Computed values

[rev-vdW-DF2] cyclo[C(CH2CO)CHCHCHCH] adsorbed on Ir(100): net atoms-in-molecules (AIM) charge of the adsorbate = -0.43 e, change in work function due to adsorption of one adsorbate per 1.19 nm² = -1.05 eV, highest adsorbate normal-mode frequency (harmonic approximation) = 3093 1/cm
[rev-vdW-DF2] SiHI₂/IrSi(011) (b < a < c setting, Si-terminated) with 8.9 Cl/nm² preadsorbed, lateral cell area: 1.57 nm²: net atoms-in-molecules (AIM) charge of the adsorbate = 0.96 e, change in work function due to adsorption = -0.43 eV, highest adsorbate normal-mode frequency (harmonic approximation) = 1913 1/cm
[rev-vdW-DF2] CH₃CHI adsorbed on I-precovered Ru(0001) with 4.9 I atoms per nm², lateral cell area: 1.02 nm²: net atoms-in-molecules (AIM) charge of the adsorbate = -0.21 e, change in work function due to adsorption = -0.06 eV, highest adsorbate normal-mode frequency (harmonic approximation) = 2998 1/cm
[rev-vdW-DF2] CHOH adsorbed on Rh(111) precovered with 1.9 acac per nm², 1.57 nm² cell, acac: acetylacetonate: net atoms-in-molecules (AIM) charge of the adsorbate = -0.14 e, change in work function due to adsorption = -0.08 eV, highest adsorbate normal-mode frequency (harmonic approximation) = 2897 1/cm
[rev-vdW-DF2] Al atom adsorbed on Mo(110) at an Al precoverage of 14.3 nm⁻², lateral cell area: 1.75 nm²: net atoms-in-molecules (AIM) charge of the adsorbate = 0.10 e, change in work function due to adsorption = -0.08 eV, highest adsorbate normal-mode frequency (harmonic approximation) = 224 1/cm